DFT results

At the DFT-HSE06 level, the oxygen vacancy near the interface between amorphous Al2O3 and ZnO(11-20) (5.5 Å from the interface 1 plane, in ZnO, coordinated to 4 Zn) (remark: one site in one model; shallow levels aren't counted) shows a stable charge with the Fermi level at the VBM of ZnO of 2 e and a stable charge with the Fermi level at the CBM of ZnO of 0.00 e.